First-principles data

r²SCAN run on O vacancy with added N near the amorphous SiO₂/amorphous InGaZnO₄ interface, 2.2 Å into the amorphous InGaZnO4 from interface 1 (remark: one site in one model; a metastable level in HSE06; the glass itself may hold the carrier; the passivant doesn't stay bonded at the defect; the defect moves or rebonds away from this site; a nearby site is lower; a lower state of another sort isn't counted; includes a wider rearrangement of the stack; an unsure charge correction; the same calculation in HSE06 missed its lab check) finished: (+5/+4) charge transition level above the a-InGaZnO₄ VBM = 1.02 eV